First-principles data

## Sn2SSe3 (space group P3m1)
MS2 results
DOS near E<sub>F</sub> (about ±0.2 eV): 0.358 states/eV per atom

## CuGaO2 (space group I4mm), at 8 GPa
PBE+D3(BJ) results
DOS near E<sub>F</sub> (about ±0.2 eV): 0.286 states/eV per atom
average electron speed at the Fermi level: 5.381 10⁵ m/s